First-principles data

[MACE-MPA-0 (machine-learned potential)] Co₃CdGe₂ (P6/mmm): Voigt–Reuss–Hill shear modulus = 68.24 GPa, E_VRH = 174.8 GPa, second-order elastic constant C11 = 228.3 GPa, second-order elastic constant C12 = 87.09 GPa, second-order elastic constant C13 = 80.35 GPa, second-order elastic constant C33 = 245.1 GPa
[MACE-MPA-0 (machine-learned potential)] Al₅Ni (C2/m): Voigt–Reuss–Hill shear modulus = 26.35 GPa, E_VRH = 72.76 GPa, Poisson's ratio from the Hill-averaged bulk and shear moduli = 0.381, longitudinal sound speed in the polycrystalline material = 6.142 km s⁻¹, S-wave velocity of the polycrystalline material = 2.696 km s⁻¹, elastic-constant Debye temperature TD = 369.3 K
[MACE-MPA-0 (machine-learned potential)] Ti3MoCN (Imm2): Voigt–Reuss–Hill shear modulus = 91.89 GPa, E_VRH = 233.8 GPa, Poisson's ratio from the Hill-averaged bulk and shear moduli = 0.272, longitudinal sound speed in the polycrystalline material = 7.185 km s⁻¹, S-wave velocity of the polycrystalline material = 4.021 km s⁻¹, elastic-constant Debye temperature TD = 567.7 K
[SevenNet-0 (machine-learned potential)] Pd₂HfP₂ (P3̄m1): Voigt–Reuss–Hill shear modulus = 27.13 GPa, E_VRH = 76.80 GPa, second-order elastic constant C11 = 196.4 GPa, second-order elastic constant C12 = 142.7 GPa, second-order elastic constant C13 = 136.2 GPa, second-order elastic constant C33 = 157.8 GPa
[PET-OMat-S (machine-learned potential)] Co₄IrTa (F4̄3m): Voigt–Reuss–Hill shear modulus = 89.60 GPa, E_VRH = 233.2 GPa, second-order elastic constant C11 = 318.2 GPa, second-order elastic constant C12 = 134.2 GPa, second-order elastic constant C44 = 88.06 GPa, Poisson's ratio from the Hill-averaged bulk and shear moduli = 0.301
[PET-OMAD-S (machine-learned potential)] ScCdS₂ (R3̄m): Voigt–Reuss–Hill shear modulus = 30.15 GPa, E_VRH = 77.72 GPa, second-order elastic constant C11 = 110.0 GPa, second-order elastic constant C12 = 33.69 GPa, second-order elastic constant C13 = 39.57 GPa, second-order elastic constant C33 = 107.1 GPa
[MACE-MPA-0 (machine-learned potential)] SnTaBa₂O₆ (P4/mmm): Voigt–Reuss–Hill shear modulus = 71.52 GPa, E_VRH = 173.1 GPa, second-order elastic constant C11 = 222.8 GPa, second-order elastic constant C12 = 56.96 GPa, second-order elastic constant C13 = 46.63 GPa, second-order elastic constant C33 = 161.2 GPa
[PET-MAD-S 1.6 (machine-learned potential)] AlGa₅N₄As₂ (P3m1): Voigt–Reuss–Hill shear modulus = 58.21 GPa, E_VRH = 151.5 GPa, second-order elastic constant C11 = 188.7 GPa, second-order elastic constant C12 = 85.97 GPa, second-order elastic constant C13 = 87.27 GPa, second-order elastic constant C33 = 255.4 GPa